Calculated properties

Task: estimate the vdW-DF-cx result for indium substituting for titanium (In_{Ti}) in MgTiF6 (magnesium titanium fluoride) (P-31c) (site fraction 1/6).
Answer: total spin magnetic moment of the cell 1 μ_B and largest atomic spin magnetic moment 0.131 μ_B

Q: What does DFT-r2SCAN give for antimony substituting for magnesium (Sb_{Mg}) in Mg2AgInS4 (magnesium silver indium sulfide) (I-42m) (site fraction 1/10) (remark: doubtful: the moment doesn't fit the electron count, so bands are partly filled on this k-mesh)?
A: The total spin magnetic moment of the cell is 0.750 μ_B and the largest atomic spin magnetic moment is 0.225 μ_B.

Q: What does DFT-HSE06 give for iron substituting for vanadium (Fe_{V}) in quadruple perovskite CaMn3V4O12 (site fraction 1/8)?
A: The total spin magnetic moment of the cell is 41 μ_B and the largest atomic spin magnetic moment is 4.169 μ_B.

Task: estimate the DFT-HSE06 result for a neutral platinum monovacancy (V_{Pt}) (next to 8 Pt and 4 W) in W-Pt-Ni compound WPt6Ni (P4/mmm) (simulation box of 32 atoms) (remark: doubtful).
Answer: total spin magnetic moment of the cell 6.141 μ_B

Q: What does MS1 give for KAgOsCl6 (P1)?
A: The total spin magnetic moment of the cell is 6 μ_B and the largest atomic spin magnetic moment is 1.355 μ_B.

Q: What does EV93 give for beryllium substituting for gallium (Be_{Ga}) in α-Ga2O3 (R-3c) (site fraction 1/16)?
A: The total spin magnetic moment of the cell is 0.996 μ_B and the largest atomic spin magnetic moment is 0.166 μ_B.

Task: estimate the DFT-HSE06 result for a neutral native iridium interstitial (Ir_{i}) in La2VIr4Si3 (lanthanum vanadium iridium silicide) (P-4m2) (simulation box of 30 atoms) (remark: doubtful).
Answer: total spin magnetic moment of the cell 4.153 μ_B

Task: estimate the r2SCAN+rVV10 result for a neutral oxygen monovacancy (V_{O}) (next to 2 Fe) in LiSr4Fe3O12 (lithium strontium iron oxide) (Im-3m) (simulation box of 40 atoms) (remark: doubtful).
Answer: total spin magnetic moment of the cell 20.73 μ_B

Q: What does DFT (LDA) give for Nb substituting for Ca in CaF2 (Fm-3m) (12.5% Nb) (remark: doubtful: a missing or small moment may come from starting with too little spin, or none)?
A: The total spin magnetic moment of the cell is 1 μ_B and the largest atomic spin magnetic moment is 0.542 μ_B.

Q: What does r2SCAN+rVV10 give for zinc substituting for tantalum (Zn_{Ta}) in ferroelectric LiTaO3 (R3c) (site fraction 1/8)?
A: The total spin magnetic moment of the cell is 3 μ_B and the largest atomic spin magnetic moment is 0.777 μ_B.

Q: What does DFT-r2SCAN give for a neutral zinc monovacancy (V_{Zn}) in a sheet of ZnIn2S4 (zinc indium sulfide) (simulation box of 28 atoms) (remark: doubtful: the moment doesn't fit the electron count, so bands are partly filled on this k-mesh)?
A: The total spin magnetic moment of the cell is 1.897 μ_B and the largest atomic spin magnetic moment is 0.387 μ_B.

Task: estimate the DFT-r2SCAN result for a neutral F vacancy (site 4 of 4) in KSb4F13 (I-4) (36-atom cell).
Answer: total spin magnetic moment of the cell 1 μ_B and largest atomic spin magnetic moment 0.160 μ_B

Task: estimate the DFT-r2SCAN result for cadmium substituting for vanadium (Cd_{V}) in V-Pd compound VPd3 (Pm-3m) (site fraction 1/8) (remark: doubtful).
Answer: total spin magnetic moment of the cell 9.37 μ_B

Task: estimate the r2SCAN+D4 result for a neutral C vacancy in Al4CN2O (I-42m) (40-atom cell).
Answer: total spin magnetic moment of the cell 2 μ_B and largest atomic spin magnetic moment 0.069 μ_B

Q: What does DFT-r2SCAN give for a neutral Al vacancy in AuAlS2 (P42/m) (32-atom cell)?
A: The total spin magnetic moment of the cell is 3 μ_B and the largest atomic spin magnetic moment is 0.402 μ_B.

Q: What does DFT-HSE06 give for Sb substituting for Si in CsKSiH6 (F-43m) (1 in 8) (remark: doubtful)?
A: The total spin magnetic moment of the cell is 1 μ_B.

Q: What does rev-vdW-DF2 give for a neutral molybdenum monovacancy (V_{Mo}) in ordered W0.5Mo0.5O2 (P-6m2) (+2% biaxial strain in the (0001) plane, 24-atom supercell) (remark: doubtful)?
A: The total spin magnetic moment of the cell is 0.171 μ_B and the largest atomic spin magnetic moment is 0.042 μ_B.

Task: estimate the DFT-PBEsol result for lead substituting for aluminum (Pb_{Al}) in CsAlSe2 (cesium aluminum selenide) (Ama2) (site fraction 1/8).
Answer: total spin magnetic moment of the cell 1 μ_B and largest atomic spin magnetic moment 0.193 μ_B

Task: estimate the DFT-PBEsol result for a neutral arsenic monovacancy (V_{As}) in Ba4Au2AsP (P2/m) (simulation box of 32 atoms) (remark: doubtful).
Answer: total spin magnetic moment of the cell 0.313 μ_B and largest atomic spin magnetic moment 0.009 μ_B

Task: estimate the DFT-PBEsol result for a neutral native iron interstitial (Fe_{i}) in CaFeOSe (Pnma) (simulation box of 32 atoms).
Answer: total spin magnetic moment of the cell 2 μ_B and largest atomic spin magnetic moment 2.902 μ_B

Q: What does TASK give for manganese substituting for copper (Mn_{Cu}) (site 2 of 2) in Y2Cu2Te (yttrium copper telluride) (P-6m2) (with 5.56% manganese) (remark: doubtful)?
A: The total spin magnetic moment of the cell is 10.19 μ_B.

Q: What does DFT-r2SCAN give for tantalum substituting for magnesium (Ta_{Mg}) in MgCN2 (R-3m) (site fraction 1/16)?
A: The total spin magnetic moment of the cell is 3.001 μ_B and the largest atomic spin magnetic moment is 1.811 μ_B.

Task: estimate the DFT-PBEsol result for germanium substituting for indium (Ge_{In}) in InAl5Sb6 (indium aluminum antimonide) (P3m1) (site fraction 1/4) (remark: doubtful: the moment doesn't fit the electron count, so bands are partly filled on this k-mesh).
Answer: total spin magnetic moment of the cell 0.555 μ_B and largest atomic spin magnetic moment 0.070 μ_B

Task: estimate the DFT-HSE06 result for antimony substituting for selenium (Sb_{Se}) in MnAgIn2Se4 (manganese silver indium selenide) (I-42m) (site fraction 1/16).
Answer: total spin magnetic moment of the cell 17.79 μ_B and largest atomic spin magnetic moment 4.457 μ_B